{"compound": "ordered TaAs₀.₅P₀.₅", "space_group": "Imm2, No. 44", "system": "Imm2 site ordering, fraction of unlike pairs = 50%", "method": "DFT (LDA)", "remark": "doubtful: it includes the strain energy of another functional's geometry", "energy difference ΔE with respect to the Imm2 arrangement having 17% dissimilar-atom pairs [meV atom⁻¹]": -2.928}